B2GP-PLYP-D3(BJ)//ωB97X-D3(BJ) run on gas-phase dissociative ionization e⁻ + AlMe(NHtBu) → Al(NHtBu) + CH3⁺ + 2 e⁻ (remark: not checked against measurements) finished: thermodynamic threshold energy at 0 K = 11.42 eV
PBE0-D3(BJ)//ωB97X-D3(BJ) run on the gas-phase dissociative electron attachment e⁻ + Si2H4 → Si2H3 + H⁻, parent molecule: disilene (remark: not checked against measurements) finished: thermodynamic threshold energy at 0 K = 2.65 eV
r2SCAN-D4//ωB97X-D3(BJ) run on gas-phase electron-impact dissociative ionization e + W(CO)4(NH3) → W(CO)4⁺ + NH3 + 2e (remark: not checked against measurements) finished: thermodynamic threshold energy at 0 K = 9.92 eV
ωB97M-V//ωB97X-D3(BJ) run on gas-phase dissociative ionization e⁻ + GaMe2(SiH3) → GaMe2⁺ + SiH3 + 2 e⁻ (remark: not checked against measurements) finished: thermodynamic threshold energy at 0 K = 8.85 eV
CCSD(T)//ωB97X-D3(BJ) run on process e⁻ + HfF3(NH3) → HfF3⁻ + NH3 (DEA, gas phase) (remark: not checked against measurements) finished: thermodynamic threshold energy at 0 K = -0.44 eV
CCSD(T)//ωB97X-D3(BJ) run on gas-phase ion-pair formation e⁻ + SiMe(NCO) → Si(NCO)⁺ + CH3⁻ + e⁻ (remark: not checked against measurements) finished: thermodynamic threshold energy at 0 K = 9.97 eV
ωB97M-V//ωB97X-D3(BJ) run on loss of F⁻ from SiF2I2 on gas-phase electron attachment to leave neutral SiFI2 (remark: not checked against measurements) finished: thermodynamic threshold energy at 0 K = 3.14 eV
ωB97M-V//ωB97X-D3(BJ) run on gas-phase dissociative electron attachment e⁻ + SnMe3(NH2) → SnMe2(NH2) + CH3⁻ (remark: not checked against measurements) finished: thermodynamic threshold energy at 0 K = 2.82 eV
B2GP-PLYP-D3(BJ)//ωB97X-D3(BJ) run on gas-phase dissociative ionization e⁻ + AlCl3(NHMe2) → AlCl2(NHMe2) + Cl⁺ + 2 e⁻ (remark: not checked against measurements) finished: thermodynamic threshold energy at 0 K = 18.25 eV
CCSD(T)//ωB97X-D3(BJ) run on F-atom loss on electron ionization of gaseous CF3CN (products: CF2CN⁺ + F + 2 e⁻), parent molecule: trifluoroacetonitrile finished: thermodynamic threshold energy at 0 K = 14.54 eV
r2SCAN-D4//ωB97X-D3(BJ) run on production of NH2⁻ plus Zr(NH2) by dissociative attachment of a free electron to vapor-phase Zr(NH2)2 (remark: not checked against measurements; a ground state's spin is unsure) finished: thermodynamic threshold energy at 0 K = 3.74 eV
PBE0-D3(BJ)//ωB97X-D3(BJ) run on dissociative electron attachment to gas-phase InH3(PH3) yielding InH2(PH3)⁻ + H (remark: not checked against measurements) finished: thermodynamic threshold energy at 0 K = 1.80 eV
B2GP-PLYP-D3(BJ)//ωB97X-D3(BJ) run on gas-phase dissociative electron attachment e⁻ + TiF4(PMe3) → TiF4⁻ + PMe3 (remark: not checked against measurements) finished: thermodynamic threshold energy at 0 K = -0.88 eV
ωB97M-V//ωB97X-D3(BJ) run on the gas-phase dissociative electron attachment e⁻ + WFCl5 → WCl5⁻ + F (remark: not checked against measurements; far from the other functionals) finished: thermodynamic threshold energy at 0 K = 0.00 eV
PBE0-D3(BJ)//ωB97X-D3(BJ) run on electron-impact ion-pair dissociation of gas-phase [AlI3]2 into AlI3⁺ and AlI3⁻ (remark: not checked against measurements) finished: thermodynamic threshold energy at 0 K = 8.61 eV
r2SCAN-D4//ωB97X-D3(BJ) run on gas-phase dissociative ionization e⁻ + BMeI → BMe⁺ + I + 2 e⁻ (remark: not checked against measurements) finished: thermodynamic threshold energy at 0 K = 11.28 eV
CCSD(T)//ωB97X-D3(BJ) run on process e⁻ + RhH(CO)2 → RhH(CO)⁻ + CO (DEA, gas phase) (remark: not checked against measurements) finished: thermodynamic threshold energy at 0 K = 0.29 eV
PBE0-D3(BJ)//ωB97X-D3(BJ) run on dissociative electron attachment to gas-phase AuCl2 yielding AuCl⁻ + Cl (remark: not checked against measurements) finished: thermodynamic threshold energy at 0 K = 0.54 eV
PBE0-D3(BJ)//ωB97X-D3(BJ) run on Cl⁻ formation from gaseous RuOCl2 by electron-induced ion-pair dissociation, leaving RuOCl⁺ (remark: not checked against measurements; a ground state's spin is unsure) finished: thermodynamic threshold energy at 0 K = 9.16 eV
r2SCAN-D4//ωB97X-D3(BJ) run on gas-phase dissociative electron attachment e⁻ + SnH2Me2 → SnH2Me + CH3⁻ (remark: not checked against measurements) finished: thermodynamic threshold energy at 0 K = 2.81 eV
B2GP-PLYP-D3(BJ)//ωB97X-D3(BJ) run on gas-phase dissociative ionization e⁻ + Sc(SiMe3)Cl2 → ScCl2⁺ + SiMe3 + 2 e⁻ (remark: not checked against measurements) finished: thermodynamic threshold energy at 0 K = 9.45 eV
PBE0-D3(BJ)//ωB97X-D3(BJ) run on gas-phase reaction e + WSCl2 → WCl2 + S⁺ + 2e (remark: not checked against measurements; a ground state's spin is unsure) finished: thermodynamic threshold energy at 0 K = 15.91 eV
CCSD(T)//ωB97X-D3(BJ) run on gas-phase dissociative electron attachment e⁻ + BMe2(OEt) → BMe(OEt)⁻ + CH3 (remark: not checked against measurements) finished: thermodynamic threshold energy at 0 K = 4.11 eV
B2GP-PLYP-D3(BJ)//ωB97X-D3(BJ) run on gas-phase dissociative electron attachment e⁻ + RhCp(CO)(SMe2) → Rh(CO)(SMe2) + Cp⁻ (remark: not checked against measurements) finished: thermodynamic threshold energy at 0 K = 1.81 eV